Computed values

Task: estimate the HSE06 result for C on B's site next to Si on B's site in h-BN in P63/mmc (at the measured lattice, charge +1, spin 1/2, about C1 symmetry, nucleus: B with 3 N at 1.43 to 1.46 Å, 2.64 Å from the atom with the most spin) (remark: in a test radical the isotropic part was over 25% off the all-electron value).
Answer: isotropic ¹¹B hyperfine coupling constant -1.77 MHz and A_dip(¹¹B) (A∥ = A_iso + 2A_dip) -0.67 MHz